- OsSi24Ta11 (C2, #5): r2SCAN meta-GGA formation energy -0.43 eV per atom
- Ag8Ge4TeSe4S7 (P1): r²SCAN, without spin-orbit coupling, averaged at 300 K, over all directions avg. m_h* 1.55 m_e
- KLaCuTe4 (P4/nmm): r²SCAN+rVV10 formation energy -1.04 eV per atom
- B3 BeSe: r²SCAN+rVV10, averaged at 300 K avg. m_h* 0.55 m_e
- CrPd6Te2 (I-4m2, #119), (0 0 1) surface: r2SCAN meta-GGA work function φ 4.51 eV
- GeHfTi2 (Cmcm, #63): r2SCAN meta-GGA magnetic moment 0.00 μB/atom
- α-Ge: HSE06 with spin-orbit coupling where it matters, averaged at 300 K, over all directions HSE06 mean hole effective mass m_h* 0.26 m_e [experiment: hole mass = 0.37 m_e (averaged mass)]
- HfRu3B (Pm-3m): r2SCAN meta-GGA formation energy -0.52 eV per atom